With ωB97M-V//ωB97X-D3(BJ), we obtain for gaseous Si(NMe2)2(NEtMe) (name: bis(dimethylamido)(ethylmethylamido)silicon) a Si 3p contribution to the orbital from which the electron is removed in vertical ionisation of 37 %, a N 2p contribution to the orbital from which the electron is removed in vertical ionisation of 28 %, a Si 3s contribution to the orbital from which the electron is removed in vertical ionisation of 18 %, a C 2p contribution to the orbital from which the electron is removed in vertical ionisation of 5 %, a H 1s contribution to the orbital from which the electron is removed in vertical ionisation of 5 % and a vacated-MO fraction outside the free atoms' occupied AO shells (vertical ionization) of 4 %.
Calculations on gaseous SiH(NHMe) (name: hydrido(methylamido)silicon) with ωB97M-V//ωB97X-D3(BJ) yield a Si 3p contribution to the orbital from which the electron is removed in vertical ionisation of 52 %, a Si 3s contribution to the orbital from which the electron is removed in vertical ionisation of 28 %, a H 1s contribution to the orbital from which the electron is removed in vertical ionisation of 16 % and a root-mean-square (RMS) radius of the orbital from which the electron is removed in vertical ionization of 1.6 Å.